Computed values

Si [Fd-3m], recoiling Si atom, bonded to 4 Si, 144-atom cell at 0 K, kicked along [-0.46 -1 -0.53], 60° from pointing at a bonded neighbour, on a line that passes 0.8 Å from the Si atom 4.4 Å ahead, one trajectory after a recoil of 13.1 eV | r2SCAN molecular dynamics | distance of the struck atom from its site (at 37.62 fs) 2.76 Å | distance of the struck atom from its site (at 55.17 fs) 3.30 Å